Computed values

We ran PBEsol on Ta-site Mn at an edge dislocation with b ∥ ⟨100⟩ in cubic elemental tantalum (Ta) (space group Im-3m) (Burgers vector ⟨100⟩, line along ⟨011⟩, glide plane (011), one defect per 9.3 Å of line) and found that its distance from Mn to its nearest atom (in the bulk) is 2.73 Å and its Löwdin charge of Mn (in the bulk) is 0.34 e.